DFT results

At the r2SCAN meta-GGA level, a (110)-oriented AsIn₂P surface (I4̄2d) (4.3 Å slab) shows an electron affinity of 3.5 eV. According to r2SCAN meta-GGA, a (100)-oriented NbPSe surface (Immm) (5.1 Å slab) has a work function of 4.5 eV. At the PBE+D3(BJ) level, a sheet of TaS2 (R-3m) (2 layers) shows a mean distance to the nearest neighbour of 2.468 Å, a height between the outermost atoms of 9.046 Å and a mean spacing of the layers of 5.954 Å. At the MACE-MPA-0 (machine-learned potential) level, the (111) face of purple plague (Al₂Au) (10.4 Å slab) shows a surface energy of 0.9 J/m2. According to DFT (PBEsol), the (11-20) surface of NiMoP2 (P63/mmc) (5.0 Å film) has a mean distance to the nearest neighbour of 2.249 Å, a distance between the film's outermost nuclei of 3.486 Å and a shortest distance between two atoms of 2.098 Å. According to DFT (PBEsol), a (111)-oriented slab of Au (around 12 Å in thickness) has a work function of 5.3 eV. According to PBE0@PBE, a 2D form of 3R-MoTe₂ (2-layer) has a computed band gap of 2.0 eV. In experiments on MoTe2 (phase not stated), the optical gap is 1.1 eV (monolayer, A-exciton energy). According to DFT-LDA, orthorhombic CrO₄V has a formation energy of -2.5 eV/atom. According to DFT (PBEsol), the neutral Ta vacancy in C₃NbTaTi (P3m1) (24-atom supercell, elemental reference states) has a formation energy of 6.0 eV. According to r2SCAN meta-GGA, CHf₂N₃Ti₂ (R3̄m) (remark: doubtful: it includes the strain energy of another functional's geometry) has a formation energy of -1.8 eV/atom. According to HSE06@PBE, a (112̄0)-oriented BrCa₂Sb surface (P6̄m2) (5.3 Å slab) has a computed smallest direct gap of 2.218 eV. According to DFT (PBEsol), AsGaNiPd (Pmn2₁) has a density of states within about 0.4 eV of the Fermi level of 0.345 states/eV per atom.